DFT results

r²SCAN run on CaRu2C2 (I4/mmm) finished: formation energy = 0.08 eV per atom
r²SCAN run on Na3HF2 (Immm) finished: formation energy = -2.06 eV per atom
r²SCAN run on LaZr2Pt2 (I4/mmm) finished: formation energy = -0.97 eV per atom
r²SCAN run on PtRh5Te8 (F-43m) finished: formation energy = -0.43 eV per atom
r²SCAN run on La3BC2F2 (Pnma) finished: formation energy = -1.84 eV per atom
r²SCAN run on VFeCo4Ga2 (R-3m) finished: formation energy = -0.28 eV per atom
r²SCAN run on HfNb3S6 (P6322) finished: formation energy = -1.43 eV per atom
r2SCAN+rVV10 run on Rb2ThPuTe4 (P2/m) finished: formation energy = -1.45 eV per atom
r²SCAN run on YZr2Cu9 (R-3m) finished: formation energy = -0.15 eV per atom
r²SCAN run on Ba3PaRu2O9 (P-3m1) finished: formation energy = -2.63 eV per atom
r²SCAN run on Ta3Cr (Immm) finished: formation energy = 0.09 eV per atom
r2SCAN+U run on K3V(PO4)2 (P-3m1) finished: formation energy = -2.56 eV per atom
r2SCAN+rVV10 run on Cs4AgI3 (Cmmm) finished: formation energy = -1.26 eV per atom
r2SCAN+rVV10 run on Na2ThPa2Te6 (C2/m) finished: formation energy = -1.13 eV per atom
r²SCAN run on NaRu2(P2O7)2 (P-1) finished: formation energy = -2.02 eV per atom
r²SCAN run on Li2CuRuF8 (Cmmm) finished: formation energy = -2.37 eV per atom
r²SCAN run on CaPt2Sn (P63/mmc) finished: formation energy = -0.82 eV per atom
r²SCAN run on BaAu2Al (P63/mmc) finished: formation energy = -0.68 eV per atom
r2SCAN+rVV10 run on AuSbS3 (P21/c) finished: formation energy = -0.11 eV per atom
r²SCAN run on Cu12Ga3Si (P4/mmm) finished: formation energy = -0.08 eV per atom
r²SCAN run on RhSn (P6/mmm) finished: formation energy = -0.47 eV per atom
r2SCAN+U run on Ba2CuZnCr2F14 (C2/c) finished: formation energy = -3.19 eV per atom
r²SCAN run on Y11Ir4In9 (Cmmm) finished: formation energy = -0.77 eV per atom
r²SCAN run on RbMgInF6 (Imma) finished: formation energy = -3.22 eV per atom